Calculated properties

Compound, System, Theory, Remark, Ta 4f7/2 BE shift from the substrate signal [eV]
clean cubic TaN(100) in a distorted geometry, "surface Ta atom (bonded to H and 5 N; 0.5 Å below the adsorbate-free surface's top heavy atom) beside reacted HBr (split into Br (on Ta) and H (on Ta)), coverage 0.65 per nm²", RPBE ΔSCF on r²SCAN+rVV10 geometries, "its lab check passed, but had no case like this; the thin slab distorts; the surface is metastable, as it has a lower form; the slab is probably too thin, so it may be 0.4 eV off; other products may be lower", -0.28